Crystal; Theory; Energy of the broken-symmetry quintet relative to the septet [kJ/mol]
gaseous MnF; PBE0-D3(BJ); 64.5